Simulation summary

Crystal; Symmetry; System; Method; Remark; Ionization energy [eV]
MoSTe; R3m, No. 160; atomically thin sheet, 2 layers; LDA; doubtful; 6.09
Ga3As2Sb (010); Imm2, No. 44; 12.3 Å film; PW91; -; 4.59
Sc2GaN3 (100); Cmc21, No. 36; 10.7 Å film; HSE; -; 3.45
Sn3ZnO4; Pmm2, No. 25; atomically thin sheet, 3 layers; PBE+D3(BJ); doubtful; 3.74